First-principles data

PBEsol (partly with r2SCAN force constants) + T-matrix and Boltzmann transport predicts that P_Sb in AlSb in F-43m, no. 216 (N_defect = 1E+20 cm-3, zero defect charge) (remark: the same calculation in r2SCAN missed its lab check) has a lattice thermal conductivity κ_L at 300 K in the mass-only approximation for defect scattering of 27.9 W/m·K and a lattice thermal conductivity at 300 K with defect scattering from force-constant changes only of 33.8 W/m·K.

PBEsol (partly with r2SCAN force constants) + T-matrix and Boltzmann transport predicts that P_O in α-Al2O3 in R-3c, no. 167 (charge state -1, free-carrier scattering neglected, directionally averaged) (remark: the same calculation in r2SCAN missed its lab check on dopants that give free carriers; the defect's scattering is probably a little low) has a κ_L at 300 K with 1 × 10¹⁷ defects/cm³ of 36.4 W/m·K, a lattice thermal conductivity κ_L (300 K, 1e18 defects/cm³) of 36.3 W/m·K, a phonon thermal conductivity at 300 K and a defect density of 1 × 10¹⁹ cm⁻³ of 34.9 W/m·K, a lattice thermal conductivity κ_L (300 K, 1e20 defects/cm³) of 27.1 W/m·K and a κ_L at 300 K with 1 × 10²¹ defects/cm³ of 13.9 W/m·K.

HSE06 (partly with r2SCAN force constants) + T-matrix and Boltzmann transport predicts that Cu_i in BN in F-43m, no. 216 ([defect] = 1×10²⁰ cm⁻³, q = -1, ignoring scattering from mobile carriers) (remark: the same calculation in r2SCAN missed its lab check on dopants that give free carriers; the defect's scattering is probably a little low; from a small supercell, whose images affect the defect strongly) has a phonon thermal conductivity at 300 K with mean free paths limited to 20 nm by boundary scattering of 50.5 W/m·K, a phonon thermal conductivity at 300 K with mean free paths limited to 100 nm by boundary scattering of 105 W/m·K and a phonon thermal conductivity at 300 K with mean free paths limited to 1000 nm by boundary scattering of 159 W/m·K.

HSE06 (partly with r2SCAN force constants) + T-matrix and Boltzmann transport gives Ga_Si in beta-Si3N4 (charge state -1, free-carrier scattering neglected, directionally averaged) (remark: the same calculation in r2SCAN missed its lab check on dopants that give free carriers; the defect's scattering is probably a little low; this method makes the pure crystal's conductivity far too high) a κ_L at 300 K with 1 × 10¹⁷ defects/cm³ of 204 W/m·K, a lattice thermal conductivity κ_L (300 K, 1e18 defects/cm³) of 199 W/m·K, a phonon thermal conductivity at 300 K and a defect density of 1 × 10¹⁹ cm⁻³ of 170 W/m·K, a lattice thermal conductivity κ_L (300 K, 1e20 defects/cm³) of 93.7 W/m·K and a κ_L at 300 K with 1 × 10²¹ defects/cm³ of 38.4 W/m·K.

HSE06 (partly with r2SCAN force constants) + T-matrix and Boltzmann transport gives B_i in wurtzite AlN in P6_3mc, no. 186 ([defect] = 1×10²⁰ cm⁻³, q = +1, ignoring scattering from mobile carriers) (remark: the same calculation in r2SCAN missed its lab check on dopants that give free carriers; the defect's scattering is probably a little low) a lattice thermal conductivity perpendicular to the c axis at 300 K of 164 W/m·K and a lattice thermal conductivity along the c axis at 300 K of 152 W/m·K.

r2SCAN + T-matrix and Boltzmann transport predicts that Mg_Si in Si-I ([defect] = 1×10²⁰ cm⁻³, q = -2, ignoring scattering from mobile carriers) (remark: this method missed its lab check on dopants that give free carriers) has a phonon thermal conductivity at 300 K with mean free paths limited to 20 nm by boundary scattering of 13.2 W/m·K, a phonon thermal conductivity at 300 K with mean free paths limited to 100 nm by boundary scattering of 25.9 W/m·K and a phonon thermal conductivity at 300 K with mean free paths limited to 1000 nm by boundary scattering of 44.5 W/m·K.

PBEsol (partly with r2SCAN force constants) + T-matrix and Boltzmann transport gives Ti_Ga in α-GaN (charge state +1, free-carrier scattering neglected, directionally averaged) (remark: the same calculation in r2SCAN missed its lab check on dopants that give free carriers; the defect's scattering is probably a little low; from a small supercell, whose images affect the defect strongly) a κ_L at 300 K with 1 × 10¹⁷ defects/cm³ of 224 W/m·K, a lattice thermal conductivity κ_L (300 K, 1e18 defects/cm³) of 223 W/m·K, a phonon thermal conductivity at 300 K and a defect density of 1 × 10¹⁹ cm⁻³ of 215 W/m·K, a lattice thermal conductivity κ_L (300 K, 1e20 defects/cm³) of 168 W/m·K and a κ_L at 300 K with 1 × 10²¹ defects/cm³ of 81.6 W/m·K.

r2SCAN + T-matrix and Boltzmann transport gives As_O in beta-Ga2O3 in C2/m, no. 12 (threefold-coordinated O site with two tetrahedral Ga neighbors, +1 charge state, free-carrier scattering neglected, directionally averaged) (remark: this method missed its lab check on dopants that give free carriers; the defect's scattering is probably a little low) a κ_L at 300 K with 1 × 10¹⁷ defects/cm³ of 18.7 W/m·K, a lattice thermal conductivity κ_L (300 K, 1e18 defects/cm³) of 18.6 W/m·K, a phonon thermal conductivity at 300 K and a defect density of 1 × 10¹⁹ cm⁻³ of 17.9 W/m·K, a lattice thermal conductivity κ_L (300 K, 1e20 defects/cm³) of 14.0 W/m·K and a κ_L at 300 K with 1 × 10²¹ defects/cm³ of 7.50 W/m·K.

HSE06 (partly with r2SCAN force constants) + T-matrix and Boltzmann transport predicts that Zn_Sn in tetragonal rutile SnO2 (direction-averaged, q = -2, n_def = 1e20 cm⁻³, carrier-phonon scattering not included) (remark: the same calculation in r2SCAN missed its lab check on dopants that give free carriers; the defect's scattering is probably a little low; the change in the bonds probably reaches beyond the atoms calculated) has a lattice thermal conductivity at 300 K with defect scattering from force-constant changes only of 34.7 W/m·K.

HSE06 (partly with r2SCAN force constants) + T-matrix and Boltzmann transport gives Pt_C in 4H-SiC (polytype 4H, cubic (k) C site, charge state +2, direction-averaged, carrier scattering of phonons omitted) (remark: the same calculation in r2SCAN missed its lab check on dopants that give free carriers; the defect's scattering is probably a little low; rough, as it's largely extrapolated to long waves; from a small supercell, whose images affect the defect strongly) a κ_L at 300 K with 1 × 10²¹ defects/cm³ of 30.3 W/m·K.

r2SCAN + T-matrix and Boltzmann transport gives Sb on Ga's site in zinc-blende GaAs in F-43m (charge +2, no free-carrier scattering, 1e20 defects/cm³) (remark: this method missed its lab check on dopants that give free carriers; the change in the bonds probably reaches beyond the atoms calculated) a lattice thermal conductivity κ_L at 300 K in the mass-only approximation for defect scattering of 35.0 W/m·K.

r2SCAN + T-matrix and Boltzmann transport predicts that Li on Zn's site in ZnInGaO4 in R3m (ordered model, charge -1, no free-carrier scattering, 1e20 defects/cm³, averaged over directions) (remark: this method missed its lab check on dopants that give free carriers; the defect's scattering is probably a little low; the real, disordered material conducts heat much less well) has a phonon thermal conductivity at 300 K with mean free paths limited to 20 nm by boundary scattering of 5.19 W/m·K, a phonon thermal conductivity at 300 K with mean free paths limited to 100 nm by boundary scattering of 9.07 W/m·K and a phonon thermal conductivity at 300 K with mean free paths limited to 1000 nm by boundary scattering of 15.5 W/m·K.

PBEsol (partly with r2SCAN force constants) + T-matrix and Boltzmann transport predicts that Y_Mg in MgO in Fm-3m, no. 225 ([defect] = 1×10²⁰ cm⁻³, q = +1, ignoring scattering from mobile carriers) (remark: the same calculation in r2SCAN missed its lab check on dopants that give free carriers) has a lattice thermal conductivity κ_L at 300 K in the mass-only approximation for defect scattering of 44.9 W/m·K.

HSE06 (partly with r2SCAN force constants) + T-matrix and Boltzmann transport gives Hf_Al in zincblende AlAs (q = +1, without phonon-carrier scattering) (remark: the same calculation in r2SCAN missed its lab check on dopants that give free carriers; the defect's scattering is probably a little low) a κ_L at 300 K with 1 × 10¹⁷ defects/cm³ of 99.2 W/m·K, a lattice thermal conductivity κ_L (300 K, 1e18 defects/cm³) of 92.5 W/m·K, a phonon thermal conductivity at 300 K and a defect density of 1 × 10¹⁹ cm⁻³ of 65.8 W/m·K, a lattice thermal conductivity κ_L (300 K, 1e20 defects/cm³) of 27.7 W/m·K and a κ_L at 300 K with 1 × 10²¹ defects/cm³ of 8.82 W/m·K.

r2SCAN + T-matrix and Boltzmann transport predicts that Ta_B in zincblende BP in F-43m, no. 216 (charge state 0, 2 unpaired spins, defect concentration 1e20 cm⁻³) (remark: this method missed its lab check; leaves out scattering by the defect's spin or reorientation) has a lattice thermal conductivity κ_L at 300 K in the mass-only approximation for defect scattering of 123 W/m·K and a lattice thermal conductivity at 300 K with defect scattering from force-constant changes only of 168 W/m·K.

HSE06 (partly with r2SCAN force constants) + T-matrix and Boltzmann transport gives Li_i in alpha-BeO (direction-averaged, q = +1, n_def = 1e20 cm⁻³, carrier-phonon scattering not included) (remark: the same calculation in r2SCAN missed its lab check on dopants that give free carriers; the defect's scattering is probably a little low) a phonon thermal conductivity at 300 K with mean free paths limited to 20 nm by boundary scattering of 48.4 W/m·K, a phonon thermal conductivity at 300 K with mean free paths limited to 100 nm by boundary scattering of 116 W/m·K and a phonon thermal conductivity at 300 K with mean free paths limited to 1000 nm by boundary scattering of 202 W/m·K.

HSE06 (partly with r2SCAN force constants) + T-matrix and Boltzmann transport predicts that As_P in zincblende InP (N_defect = 1E+20 cm-3, zero defect charge) (remark: the same calculation in r2SCAN missed its lab check) has a phonon thermal conductivity at 300 K with mean free paths limited to 20 nm by boundary scattering of 4.79 W/m·K, a phonon thermal conductivity at 300 K with mean free paths limited to 100 nm by boundary scattering of 12.5 W/m·K and a phonon thermal conductivity at 300 K with mean free paths limited to 1000 nm by boundary scattering of 29.4 W/m·K.

r2SCAN + T-matrix and Boltzmann transport predicts that Be_Si in zincblende Ge0.5Si0.5 (ordered structure, -2 charge state, defect concentration 1×10²⁰ cm⁻³, electron-phonon scattering neglected) (remark: this method missed its lab check on dopants that give free carriers; the change in the bonds probably reaches beyond the atoms calculated; the real, disordered material conducts heat much less well) has a phonon thermal conductivity at 300 K with mean free paths limited to 20 nm by boundary scattering of 9.48 W/m·K, a phonon thermal conductivity at 300 K with mean free paths limited to 100 nm by boundary scattering of 24.3 W/m·K and a phonon thermal conductivity at 300 K with mean free paths limited to 1000 nm by boundary scattering of 55.3 W/m·K.

HSE06 (partly with r2SCAN force constants) + T-matrix and Boltzmann transport predicts that Sb_Ge in argutite (GeO2) ([defect] = 1×10²⁰ cm⁻³, q = +1, ignoring scattering from mobile carriers) (remark: the same calculation in r2SCAN missed its lab check on dopants that give free carriers; the defect's scattering is probably a little low) has a lattice thermal conductivity perpendicular to the c axis at 300 K of 39.7 W/m·K and a lattice thermal conductivity along the c axis at 300 K of 64.8 W/m·K.

HSE06 (partly with r2SCAN force constants) + T-matrix and Boltzmann transport predicts that Sb on P's site in zinc-blende GaP in F-43m (neutral) (remark: the same calculation in r2SCAN missed its lab check) has a κ_L at 300 K with 1 × 10¹⁷ defects/cm³ of 113 W/m·K, a lattice thermal conductivity κ_L (300 K, 1e18 defects/cm³) of 107 W/m·K, a phonon thermal conductivity at 300 K and a defect density of 1 × 10¹⁹ cm⁻³ of 81.1 W/m·K, a lattice thermal conductivity κ_L (300 K, 1e20 defects/cm³) of 44.2 W/m·K and a κ_L at 300 K with 1 × 10²¹ defects/cm³ of 19.3 W/m·K.

PBEsol (partly with r2SCAN force constants) + T-matrix and Boltzmann transport predicts that Te on C's site in C in Fd-3m (charge -1, 1 unpaired electron, Te relaxed off the site, no free-carrier scattering) (remark: the same calculation in r2SCAN missed its lab check on dopants that give free carriers; leaves out scattering by the defect's spin or reorientation; rough, as it's largely extrapolated to long waves; from a small supercell, whose images affect the defect strongly) has a κ_L at 300 K with 1 × 10²¹ defects/cm³ of 85.8 W/m·K.

HSE06 (partly with r2SCAN force constants) + T-matrix and Boltzmann transport predicts that Ni_B in c-BAs (defect conc. 1E20/cm3, q = -1, 2 unpaired e⁻, excl. free-carrier scattering) (remark: the same calculation in r2SCAN missed its lab check on dopants that give free carriers; leaves out scattering by the defect's spin or reorientation; from a small supercell, whose images affect the defect strongly; rough, as an atom is too loosely held to be harmonic) has a phonon thermal conductivity at 300 K with mean free paths limited to 20 nm by boundary scattering of 17.5 W/m·K, a phonon thermal conductivity at 300 K with mean free paths limited to 100 nm by boundary scattering of 41.4 W/m·K and a phonon thermal conductivity at 300 K with mean free paths limited to 1000 nm by boundary scattering of 66.8 W/m·K.

HSE06 (partly with r2SCAN force constants) + T-matrix and Boltzmann transport predicts that Zn_In in ZB InAs ([defect] = 1×10²⁰ cm⁻³, q = -1, ignoring scattering from mobile carriers) (remark: the same calculation in r2SCAN missed its lab check on dopants that give free carriers; the change in the bonds probably reaches beyond the atoms calculated) has a lattice thermal conductivity κ_L at 300 K in the mass-only approximation for defect scattering of 24.5 W/m·K.

HSE06 (partly with r2SCAN force constants) + T-matrix and Boltzmann transport predicts that Sb_Al in B3 AlP ([defect] = 1×10²⁰ cm⁻³, q = +2, ignoring scattering from mobile carriers) (remark: the same calculation in r2SCAN missed its lab check on dopants that give free carriers; the defect's scattering is probably a little low) has a phonon thermal conductivity at 300 K with mean free paths limited to 20 nm by boundary scattering of 10.4 W/m·K, a phonon thermal conductivity at 300 K with mean free paths limited to 100 nm by boundary scattering of 19.6 W/m·K and a phonon thermal conductivity at 300 K with mean free paths limited to 1000 nm by boundary scattering of 29.8 W/m·K.